## ZrSiO<sub>4</sub> [I4<sub>1</sub>/amd, No. 141], scandium replacing zirconium
DD-RSH-CAM results
remark: a further charge may be stable; this method missed its lab check
highest stable charge: 1 e
lowest stable charge: -1 e

## α-SnO [P4/nmm], Si on O's site
hybrid DFT (HSE06) results
remark: a further charge may be stable; a charge may not be stable; this method missed its lab check
highest stable charge: 0.00 e
lowest stable charge: -2 e

## zinc-blende BP [F-43m], Cr on B's site
DD-RSH-CAM results
remark: this method missed its lab check
highest stable charge: 1 e
lowest stable charge: -1 e

## wurtzite CdS [P63mc], Si on Cd's site
hybrid DFT (HSE06) results
remark: a further charge may be stable
highest stable charge: 2 e
lowest stable charge: 0.00 e

## wurtzite AlN [P6<sub>3</sub>mc, No. 186], silicon replacing aluminum
DD-RSH-CAM results
remark: this method missed its lab check
highest stable charge: 1 e
lowest stable charge: -1 e

## HfZrO4 [P21], Ga on Zr's site, an ordered alloy
r²SCAN with HSE06 band edges results
remark: a further charge may be stable; this method missed its lab check
highest stable charge: 1 e
lowest stable charge: -1 e

## zinc-blende AlP [F-43m], interstitial O
hybrid DFT (HSE06) results
remark: a further charge may be stable; a lower state may be missing; this method missed its lab check
highest stable charge: 0.00 e
lowest stable charge: -2 e

## LiNbO3-type LiTaO<sub>3</sub>, nitrogen interstitial
DD-RSH-CAM results
remark: a lower state may be missing; a further charge may be stable; this method missed its lab check
highest stable charge: 3 e
lowest stable charge: -3 e